monoclinic Hf1 Np1 S6 Sr2 in P21/c
functional: r2SCAN
formation energy: -2.10 eV per atom

Ba2CuSi3 in Fddd
functional: r2SCAN
bulk modulus: 58 GPa

tetragonal Ag1 Sn3 Te4 in I4/mmm
functional: r2SCAN+rVV10
elastic constant (C11): 114 GPa
elastic constant (C12): 22.6 GPa
elastic constant (C13): 20.4 GPa
elastic constant (C33): 112 GPa
elastic constant (C44): 13.4 GPa
elastic constant (C66): 13.6 GPa

orthorhombic Si1 Sr2 Zn1 in Amm2
functional: r2SCAN
bulk modulus: 35 GPa

monoclinic Ni3 Sb5 Sn1 in P2/m
functional: r2SCAN
volume: 21.0 Å³ per atom

tetragonal Ge1 Rh1 V1 in P4/nmm
functional: HSE06
calculated band gap: 0.00 eV

tetragonal La2 Ni3 Pt1 Sb4 in P-4m2
functional: r2SCAN
plasma frequency: 3.65 eV
rms Fermi velocity: 5.40 ×10⁵ m/s
resistivity times mean free path: 21.0 ×10⁻¹⁶ Ω m²
lowest plasma frequency: 3.05 eV
highest plasma frequency: 3.92 eV
resistivity times mean free path along best axis: 17.9 ×10⁻¹⁶ Ω m²

tetragonal Hf1 Rh1 Zr1 in I4mm
functional: r2SCAN
states at the Fermi level per eV per atom of its element (Hf 5d): 0.56
states at the Fermi level per eV per atom of its element (Zr 4d): 0.60
states at the Fermi level per eV per atom of its element (Rh 4d): 0.57

C9H7FO2S in P-1
functional: r2SCAN+rVV10
mean Bader basin volume (C): 11.1 Å³
mean Bader basin volume (H): 5.7 Å³
mean Bader basin volume (O): 18.8 Å³
mean Bader basin volume (S): 6.8 Å³
mean Bader basin volume (F): 15.1 Å³

tetragonal P1 Rh5 Sn1 in P4/mmm
functional: r2SCAN
resistivity times mean free path along worst axis: 11.6 ×10⁻¹⁶ Ω m²

tetragonal Al2 Ir2 Sr1 in P4/nmm
functional: r2SCAN
elastic constant (C11): 188 GPa
elastic constant (C12): 73.7 GPa
elastic constant (C13): 95.5 GPa
elastic constant (C33): 166 GPa
elastic constant (C44): 47.0 GPa
elastic constant (C66): 49.5 GPa

hexagonal As1 C2 Hf4 In1 in P-6m2
functional: r2SCAN
shear modulus: 101 GPa
Young's modulus: 248 GPa
Poisson ratio: 0.23
density: 11.5 g/cm³
hydrostatic bulk modulus: 153 GPa
universal anisotropy index: 0.02

triclinic Ru1 S6 V3 in P-1
functional: HSE06
calculated band gap: 0.00 eV

monoclinic At1 Cs2 H1 O1 in P21/m
functional: r2SCAN+rVV10
nearest neighbours (O–H): 0.97 Å
nearest neighbours (Cs–O): 2.83 Å
nearest neighbours (H–At): 3.51 Å

Fr2BeSe2 in C2/m
functional: r2SCAN+rVV10
nearest neighbours (Be–Se): 2.09 Å
nearest neighbours (Fr–Se): 3.48 Å

CuZnSi4O10 in P4/ncc
functional: r2SCAN shifted to the HSE06 gap
onset of direct absorption at 1 per μm: 4.38 eV
calculated onset above band gap: 0.01 eV
onset of direct absorption at 10 per μm: 5.02 eV
direct absorption at 589 nm: 0.00 per μm
efficiency of an ideal solar cell 0.5 μm thick by direct absorption: 0.0 %